{"compound": "uncovered (111) face of copper", "system": "surface Cu atom (bonded to 9 Cu, and to Cl of the adsorbate; level with the adsorbate-free surface's top heavy atom; one of 4 alike) beside reacted SiMeCl3 (split into CH3Cl2Si (on Cu) and Cl (on Cu)), adsorption density 1.14 nm⁻²", "method": "RPBE ΔSCF on r2SCAN+rVV10 geometries", "remark": "its lab check passed, but had no case like this; other products may be lower", "binding energy E_b of the copper 2p3/2 level with respect to the Fermi energy after calibration to one experimental line [eV]": 932.60, "ΔBE(Cu 2p3/2) vs. the substrate peak [eV]": -0.21}